{"compound": "InGaZnO4 in the amorphous phase", "system": "Zn atom (neighbours O at 1.90, 1.97 and 2.03 Å; H at 1.65 Å; nearest metal Ga at 2.97 Å; 1.65 Å from the defect) at an O vacancy holding two H (charge +2; as one H on metal and a hydroxyl; the missing O was bonded to 3 In and 1 Zn; nearest metals Zn at 1.7 Å, In at 2.2 Å, In at 2.3 Å, In at 2.5 Å and Zn at 3.0 Å)", "method": "r²SCAN", "remark": "not checked against measurements; a learned potential made the glass; without the cell's charged background, about 0.2 eV higher per unit of positive charge; with the core hole its sign may differ", "initial-state Zn 1s binding-energy shift (relative to its element's mean in the defect-free film) [eV]": 0.89, "initial-state Zn 1s binding-energy shift (relative to the same atom without the defect) [eV]": 0.66}